Calculated properties

r²SCAN predicts that the (0 1 0) Co2Ni4Pt surface (Imm2) (7.0 Å film) (remark: doubtful: it includes the strain energy of another functional's geometry) has a surface formation energy of 2.37 J/m2. PET-OMat-S (machine-learned potential) gives Ga4InNP3Sb (Cm) (remark: doubtful: the cell and its end members may not have kept one structure) a mixing energy relative to InGa4P4Sb and InGa4N4Sb in the Imm2 structure of 68.58 meV/atom. optB88-vdW gives a neutral Ru-on-Sn antisite in TiRuIrSn (I-4m2) (32-atom cell) a N(E) within ~0.4 eV of E_F of 0.406 states/eV per atom. r²SCAN predicts that the (11-20) surface of FeCo4Ni (P3m1) (3.7 Å film) (remark: doubtful: the cells may differ in a second way, such as a distortion that only some of them made, so their differences needn't come from the stated change) has a surface formation energy of 2.45 J/m2.